Calculated properties

low-cristobalite SiO2(101) with 4.9 single silanol groups per square nanometre, reaction O-Sb(OEt)2* + Sb(SiMe3)3 → O-Sb(OEt)(Sb(SiMe3)2)* + SiMe3(OEt) (ligand swap with a co-reactant; following O-H* + Sb(OEt)3 → O-Sb(OEt)2* + EtOH; the grafted Sb is bonded to one O of the surface), 1.63 nm² surface cell
functional: r2SCAN+rVV10
length of the newly formed Sb-Sb bond in the product: 2.82 angstrom